DFT results

## Mo2S2SeTe (P3m1)
r2SCAN results
remark: doubtful: it includes the strain energy of another functional's geometry
formation enthalpy: -0.68 eV/atom

## In5AlN6 (#156)
PBE+D3(BJ) results
remark: doubtful: it includes the strain energy of another functional's geometry
formation enthalpy: -0.15 eV/atom